Calculated properties

Compound & System & Functional & Remark & Diagonal component of the surface stress tensor along the 5.13 Å cell edge (tension positive) [N/m] & Tension-positive surface stress at right angles to the cell's 5.13 Å side [N/m] & Shear surface stress abs(f_12) (axis 1 along the 5.13 Å lattice vector) [N/m] \\
\hline
free-standing ZrO2 slab (parent phase: monoclinic P21/c, orientation: (001), cation layers: 6) & after adsorption of 3 H2O per 27 Å² on each of the two surfaces & r²SCAN+rVV10 & not checked against measurements & -1.14 & -4.89 & 1.25 \\